DFT results

ωB97X-D3(BJ) run on gaseous BCl⁺, doublet, cation of: boron monochloride finished: Hirshfeld charge on the B atom = 0.64 e, Hirshfeld charge on the Cl atom = 0.36 e, Hirshfeld spin population on the B atom = 0.94, Hirshfeld spin population on the Cl atom = 0.06
scalar-relativistic Hartree-Fock run on neutral V atom interacting with a neutral Tl atom in vacuum, lowest electronic state found, head-on collision, by centre-of-mass energy (remark: not checked against measurements) finished: distance of closest approach (at 300 eV) = 0.890 Å, distance of closest approach (at 1000 eV) = 0.652 Å, distance of closest approach (at 3000 eV) = 0.4665 Å